{"formula": "trifluoramine oxide", "sg": "Cc, monoclinic", "xc": "the Bethe-Salpeter equation for an X-ray absorption spectrum (on r²SCAN's bands)", "σ_abs at the first F K-edge XAS peak (BSE) [Mb]": 4.471}